Simulation summary

| crystal | symmetry | case | method | remark | result |
|---|---|---|---|---|---|
| NiAs-type PtBi | P63/mmc | dilute Si solute | r2SCAN meta-GGA | it replaces Bi; with a chemical potential of -0.56 eV for the replaced atom | solution enthalpy referenced to the pure solute element -0.70 eV |
| ordered Mg0.2Cd0.8S | R3m | aluminum incorporated on the magnesium sublattice | r2SCAN+rVV10 with HSE06 band edges | - | (+/0) CTL above the VBM 2.35 eV; (+/0) CTL below the CBM 0.04 eV |